Simulation summary

low-cristobalite SiO2(101) (single-silanol coverage: 4.9 nm⁻²), band of the antisymmetric C-H stretch of CH3 bonded to N (the lower in wavenumber of 2 such; 6 modes per cell) at the reacting site after the step Ge-O-H* + Hf(NMe2)4 → Ge-O-Hf(NMe2)3* + HNMe2 (earlier: GeCl4 binds at O-H and loses Cl as HCl, then H2O replaces the grafted group's Cl with OH, releasing HCl (three times)), lateral cell size 1.6 nm² by rev-vdW-DF2 (remark: not checked against measurements; the product may have lower forms) -> infrared band strength per cell for out-of-plane polarisation 94 km/mol